[PBEsol] PbAl2ZrO6(10-10) surface in P-3m1, film thickness 11.9 Å: VBM depth below vacuum = 4.9 eV